First-principles data

| compound | space group | functional | worst-axis resistivity scaling figure of merit ρ<sub>0</sub> × λ [×10⁻¹⁶ Ω m²] |
|---|---|---|---|
| rhombohedral Hf<sub>2</sub>BiAs | R3m | r2SCAN | 287 |
| tetragonal MgMnRhCu | I-4m2 | r2SCAN | 23.6 |